Calculations on an O atom (bonded to 1 Ga at 1.87 Å, 1 Hf at 1.97 Å and 1 Zn at 2.01 Å; bonded to the added Hf; 1.4 Å into the amorphous InGa3Zn2O8 from the interface) at Hf on Ga's site with added H (charge +2; 2.5 Å into the amorphous InGa3Zn2O8 from the interface) in a stack of a-Al2O3-coated a-InGa3Zn2O8 with HSE06 (remark: one small model of the interface; includes a wider rearrangement of the stack) yield a ground-state intrinsic atomic orbital charge q_IAO of O of -0.87 e.
Calculations on an O atom (bonded to 2 Si at 1.61 to 1.64 Å with an angle of 153°; 0.4 Å into the amorphous SiO2 from the interface) in a stack of (110)Si/SiO2 structure with HSE06 (remark: one small model of the interface) yield a ground-state intrinsic atomic orbital charge q_IAO of O of -0.91 e.
Calculations on an O atom (bonded to 3 Ga at 1.83 to 1.92 Å; 5.8 Å into the β-Ga2O3 from the interface) in a stack of SiO2 (amorphous) on Ga2O3(-201) (β phase) with HSE06 (remark: one small model of the interface) yield a ground-state intrinsic atomic orbital charge q_IAO of O of -0.76 e.
With HSE06, we obtain for an O atom (bonded to 2 Si at 1.61 to 1.69 Å with an angle of 157°; 1.7 Å from the defect's centre; 0.1 Å into the amorphous SiO2 from the Si0.75Ge0.25/SiO2 interface at the channel's lower face) at a Si dangling bond (backed by two Ge and one O) (charge -1; at the Si0.75Ge0.25/SiO2 interface at the channel's lower face) in a stack of HfO2/SiO2 on (001) Si0.75Ge0.25 coherently strained to silicon (remark: one small model of the interface; the alloy is an ordered stand-in) a ground-state intrinsic atomic orbital charge q_IAO of O of -0.90 e.
With HSE06, we obtain for an O atom (bonded to 2 Al at 1.72 Å with an angle of 119°; 4.8 Å into the amorphous Al2O3 from the interface at the Ga face (0001) of GaN) in a stack of Al2O3 on GaN(0001) (remark: one small model of the interface; the glass has partly ordered) a ground-state intrinsic atomic orbital charge q_IAO of O of -0.94 e.
With HSE06, we obtain for an O atom (bonded to 3 Al at 1.77 to 1.94 Å; 2.7 Å into the amorphous Al2O3 from the interface) in a stack of Al2O3 on Si(001) (remark: one small model of the interface) a ground-state intrinsic atomic orbital charge q_IAO of O of -0.90 e.
Calculations on an O atom (bonded to 1 In at 2.05 Å and 2 Hf at 2.06 to 2.16 Å; 0.3 Å into the amorphous In3GaZn2O8 from the interface) in a stack of a-HfO2-coated a-In3GaZn2O8 with HSE06 (remark: one small model of the interface) yield a ground-state intrinsic atomic orbital charge q_IAO of O of -0.83 e.
Calculations on an O atom (bonded to 3 Hf at 2.00 to 2.13 Å; 4.0 Å into the amorphous HfO2 from the SiO2/HfO2 interface nearest the channel's upper face) in a stack of HfO2/SiO2 on Si(001) (model 2) with HSE06 (remark: one small model of the interface) yield a ground-state intrinsic atomic orbital charge q_IAO of O of -0.77 e.
Calculations on an O atom (bonded to 2 Hf at 1.89 to 2.03 Å with an angle of 113°; 4.5 Å from the defect's centre; 0.3 Å into the monoclinic HfO2 from the interface) at an O vacancy with added 2 H (charge 0; 0.3 Å into the amorphous SiO2 from the interface) in a stack of monoclinic HfO2(001) on amorphous SiO2 with HSE06 (remark: one small model of the interface; atoms move off their sites) yield a ground-state intrinsic atomic orbital charge q_IAO of O of -0.70 e.
Calculations on an O atom (bonded to 3 Hf at 2.10 to 2.14 Å; 5.7 Å into the amorphous HfO2 from the interface) in a stack of amorphous HfO2 on amorphous InGaZnO4 with HSE06 (remark: one small model of the interface) yield a ground-state intrinsic atomic orbital charge q_IAO of O of -0.79 e.
Calculations on an O atom (bonded to 3 Al at 1.75 to 1.85 Å; 1.1 Å into the amorphous Al2O3 from the interface) in a stack of Al2O3 (amorphous) on Ga2O3(-201) (β phase) with HSE06 (remark: one small model of the interface; the glass has partly ordered) yield a ground-state intrinsic atomic orbital charge q_IAO of O of -0.88 e.
Calculations on an O atom (bonded to 3 Al at 1.76 to 1.83 Å; 5.9 Å into the amorphous Al2O3 from the interface) in a stack of amorphous Al2O3 film on a monolayer of WSe2 with HSE06 on HSE06+D3(BJ) geometries (remark: one small model of the interface) yield a ground-state intrinsic atomic orbital charge q_IAO of O of -0.89 e.
With HSE06, we obtain for an O atom (bonded to 3 Zr at 2.06 to 2.11 Å; 5.9 Å into the monoclinic ZrO2 from the interface) in a stack of m-ZrO2(001) on a-SiO2 (remark: one small model of the interface) a ground-state intrinsic atomic orbital charge q_IAO of O of -0.77 e.
Calculations on an O atom (bonded to 2 Ge at 1.74 Å with an angle of 118°; 4.6 Å into the amorphous GeO2 from the interface) in a stack of GeO2 on Ge(001) (model 2) with HSE06 (remark: one small model of the interface) yield a ground-state intrinsic atomic orbital charge q_IAO of O of -0.83 e.
Calculations on an O atom (bonded to 5 Hf at 2.14 to 2.74 Å; 3.2 Å into the amorphous HfO2 from the interface at the N face (000-1) of GaN) in a stack of HfO2/GaN(0001) interface with HSE06 (remark: one small model of the interface) yield a ground-state intrinsic atomic orbital charge q_IAO of O of -0.82 e.
Calculations on an O atom (bonded to 2 Hf at 1.95 to 1.96 Å with an angle of 132°; 1.3 Å into the amorphous HfO2 from the interface) in a stack of HfO2/In-terminated InAs(001) with HSE06 (remark: one small model of the interface) yield a ground-state intrinsic atomic orbital charge q_IAO of O of -0.74 e.
Calculations on an O atom (bonded to 3 Al at 1.77 to 1.89 Å; 4.1 Å into the amorphous Al2O3 from the interface) in a stack of a-Al2O3-coated a-Si3N4 with HSE06 (remark: one small model of the interface) yield a ground-state intrinsic atomic orbital charge q_IAO of O of -0.89 e.
Calculations on an O atom (bonded to 3 Hf at 2.06 to 2.15 Å; 3.7 Å from the defect's centre; 2.6 Å into the amorphous HfO2 from the interface) at an O vacancy (charge 0; 4.2 Å into the amorphous HfO2 from the interface) in a stack of (001)Si/HfO2 structure with HSE06 (remark: one small model of the interface) yield a ground-state intrinsic atomic orbital charge q_IAO of O of -0.77 e.
Calculations on an O atom (bonded to 3 Al at 1.77 to 1.94 Å; 4.7 Å from the defect's centre; 3.6 Å into the amorphous Al2O3 from the interface) at an O vacancy with added 2 H (charge +4; 0.1 Å into the amorphous InGaZn4O7 from the interface) in a stack of a-Al2O3-coated a-InGaZn4O7 with HSE06 (remark: one small model of the interface; includes a wider rearrangement of the stack; the passivant doesn't stay bonded at the defect) yield a ground-state intrinsic atomic orbital charge q_IAO of O of -0.89 e.
With HSE06, we obtain for an O atom (bonded to 1 H at 0.98 Å, 1 Ga at 1.86 Å and 1 In at 2.10 Å; bonded to the added H; 1.3 Å into the amorphous InGaZnO4 from the interface) at an O vacancy with added 2 H (charge +4; 0.8 Å into the amorphous SiO2 from the interface) in a stack of a-SiO2-coated a-InGaZnO4 (remark: one small model of the interface; includes a wider rearrangement of the stack; the passivant doesn't stay bonded at the defect) a ground-state intrinsic atomic orbital charge q_IAO of O of -0.76 e.
Calculations on an O atom (bonded to 3 Al at 1.78 to 1.88 Å; 5.8 Å into the amorphous Al2O3 from the interface) in a stack of amorphous Al2O3 film on ZnO(11-20) with HSE06 (remark: one small model of the interface) yield a ground-state intrinsic atomic orbital charge q_IAO of O of -0.89 e.
With HSE06, we obtain for an O atom (bonded to 3 Al at 1.80 to 2.04 Å and 1 In at 2.15 Å; 4.6 Å from the defect's centre; 1.4 Å into the amorphous Al2O3 from the interface) at an O vacancy (charge +2; 4.5 Å into the amorphous Al2O3 from the interface) in a stack of Al2O3/cation-terminated In0.5Ga0.5As(001) (remark: one small model of the interface; the alloy is an ordered stand-in) a ground-state intrinsic atomic orbital charge q_IAO of O of -0.85 e.
With HSE06, we obtain for an O atom (bonded to 3 Al at 1.74 to 1.85 Å; 2.4 Å from the defect's centre; 3.0 Å into the amorphous Al2O3 from the interface) at an O vacancy (charge 0; 1.9 Å into the amorphous Al2O3 from the interface) in a stack of a-HfO2-coated a-Al2O3 (remark: one small model of the interface) a ground-state intrinsic atomic orbital charge q_IAO of O of -0.90 e.
Calculations on an O atom (bonded to 3 Al at 1.79 to 1.90 Å; 3.4 Å from the defect's centre; 3.8 Å into the amorphous Al2O3 from the interface) at an O vacancy (charge +2; 4.4 Å into the amorphous Al2O3 from the interface) in a stack of a-Al2O3-coated a-SiO2 with HSE06 (remark: one small model of the interface; includes a wider rearrangement of the stack) yield a ground-state intrinsic atomic orbital charge q_IAO of O of -0.90 e.
With HSE06, we obtain for an O atom (bonded to 2 Si at 1.61 Å with an angle of 143°; 5.2 Å into the amorphous SiO2 from the interface) in a stack of SiO2 on Si3N4 (remark: one small model of the interface) a ground-state intrinsic atomic orbital charge q_IAO of O of -0.93 e.
Calculations on an O atom (bonded to 3 Zn at 1.95 to 2.13 Å and 1 In at 2.18 Å; 5.5 Å into the amorphous InGaZn4O7 from the interface) in a stack of a-HfO2-coated a-InGaZn4O7 with HSE06 (remark: one small model of the interface) yield a ground-state intrinsic atomic orbital charge q_IAO of O of -1.23 e.
Calculations on an O atom (bonded to 2 Hf at 2.03 to 2.34 Å and 1 Zr at 2.19 Å; 2.9 Å into the orthorhombic Hf0.5Zr0.5O2 from the interface) in a stack of o-phase Hf0.5Zr0.5O2(100) on an amorphous SiO2 layer with HSE06 (remark: one small model of the interface; the alloy is an ordered stand-in) yield a ground-state intrinsic atomic orbital charge q_IAO of O of -0.83 e.
With HSE06, we obtain for an O atom (bonded to 3 Al at 1.85 to 1.99 Å; 3.4 Å from the defect's centre; 1.6 Å into the amorphous Al2O3 from the interface) at interstitial H (charge +1; 2.2 Å into the amorphous Al2O3 from the interface) in a stack of a-ZrO2-coated a-Al2O3 (remark: one small model of the interface; includes a wider rearrangement of the stack) a ground-state intrinsic atomic orbital charge q_IAO of O of -0.86 e.
Calculations on an O atom (bonded to 2 Si at 1.64 Å with an angle of 164°; 2.4 Å into the amorphous SiO2 from the Si/SiO2 interface at the channel's upper face) in a stack of ZrO2-on-SiO2 dielectric stack on the (001) surface of silicon with HSE06 (remark: one small model of the interface) yield a ground-state intrinsic atomic orbital charge q_IAO of O of -0.91 e.
With HSE06, we obtain for an O atom (bonded to 2 Si at 1.65 to 1.66 Å with an angle of 145°; 1.7 Å from the defect's centre; 0.1 Å into the Si from the Si/SiO2 interface at the channel's upper face) at a Si dangling bond (backed by two Si and one O) (charge 0; spin moment 1 μB; 0.6 Å into the Si from the Si/SiO2 interface at the channel's upper face) in a stack of Hf0.5Zr0.5O2-on-SiO2 dielectric stack on the (001) surface of silicon (remark: one small model of the interface) a ground-state intrinsic atomic orbital charge q_IAO of O of -0.89 e.
With HSE06, we obtain for an O atom (bonded to 1 H at 0.99 Å, 1 Ga at 1.90 Å and 1 Zn at 1.99 Å; bonded to the added H; 2.2 Å into the amorphous InGaZnO4 from the interface) at a Ga vacancy with added 2 H (charge +1; 2.0 Å into the amorphous InGaZnO4 from the interface) in a stack of amorphous Al2O3 on amorphous InGaZnO4 (remark: one small model of the interface; includes a wider rearrangement of the stack; a lower structure may be missing) a ground-state intrinsic atomic orbital charge q_IAO of O of -0.86 e.
Calculations on an O atom (bonded to 1 H at 1.02 Å and 2 In at 2.09 to 2.29 Å; bonded to the added H; 0.9 Å into the amorphous In3GaZn2O8 from the interface) at an O vacancy with added 2 H (charge +4; 2.0 Å into the amorphous In3GaZn2O8 from the interface) in a stack of a-Al2O3-coated a-In3GaZn2O8 with HSE06 (remark: one small model of the interface; includes a wider rearrangement of the stack; the passivant doesn't stay bonded at the defect) yield a ground-state intrinsic atomic orbital charge q_IAO of O of -0.73 e.